Simulation summary

a-InGaZnO$_4$ model prepared by cooling at 270 K/ps, In atom (bonded to 5 O at 2.04 to 2.24 Å) (the lower in coupling of 2 such), defect-free, melt-quenched sample 3 by DFT (r2SCAN) (remark: such values missed their lab check, which had only other elements; a learned potential made the glass) → quadrupole coupling C_Q of ¹¹⁵In -234 MHz, field-gradient asymmetry η 0.67